DFT results

At the r²SCAN level, glassy Si₀.₆₁Mg₀.₂₈Al₀.₁₁Ox (remark: a learned potential made the glass) shows a static dielectric constant of 5.87.
At the r²SCAN level, glassy Hf₀.₈₄Lu₀.₁₆Ox (remark: a learned potential made the glass) shows a static dielectric constant of 17.2.
According to r²SCAN, amorphous Zn70In30 oxide (remark: a learned potential made the glass) has a static dielectric constant of 13.1.
At the r²SCAN level, amorphous Si50B37P13 oxide (remark: a learned potential made the glass) shows a static dielectric constant of 3.82.
At the r²SCAN level, amorphous Si60B40 oxynitride with 38% N (remark: a learned potential made the glass) shows a static dielectric constant of 4.84.
At the r²SCAN level, glassy boron silicon aluminum oxynitride (B₀.₆₄Si₀.₁₉Al₀.₁₇O₀.₆₃₈N₀.₆₃₈) (remark: a learned potential made the glass) shows a static dielectric constant of 5.79.
At the r²SCAN level, amorphous Si62La17B16Y5 oxynitride with 40% N (remark: a learned potential made the glass) shows a static dielectric constant of 10.1.
At the r²SCAN level, glassy Si₀.₅₃Al₀.₂P₀.₂B₀.₀₇Ox (remark: a learned potential made the glass) shows a static dielectric constant of 4.20.
At the r²SCAN level, amorphous Si86B14 oxynitride with 86% N (remark: a learned potential made the glass) shows a static dielectric constant of 7.74.
According to r²SCAN, glassy Hf₀.₄Lu₀.₃Zr₀.₁₆Ta₀.₁₄Ox (remark: a learned potential made the glass) has a static dielectric constant of 19.0.
According to r²SCAN, glassy Al₀.₃₇Zr₀.₂₅Si₀.₂₄B₀.₁₄Ox (remark: a learned potential made the glass) has a static dielectric constant of 8.12.
According to r²SCAN, glassy Se₀.₆Ga₀.₂₅Si₀.₁₅ (remark: a learned potential made the glass) has a static dielectric constant of 10.2.
According to r²SCAN, glassy Te₀.₅Ge₀.₃₆Se₀.₁₄ (remark: a learned potential made the glass) has a static dielectric constant of 21.2.
According to r²SCAN, amorphous H38Si28C27N7 at 2.409 g/cm³ (remark: a learned potential made the glass) has a static dielectric constant of 7.55.
According to r²SCAN, glassy aluminum silicon yttrium oxynitride (Al₀.₆Si₀.₂Y₀.₂O₀.₉₇₄N₀.₄₁₇) (remark: a learned potential made the glass) has a static dielectric constant of 10.3.
According to r²SCAN, amorphous Si57B31Al12 oxide (remark: a learned potential made the glass) has a static dielectric constant of 3.83.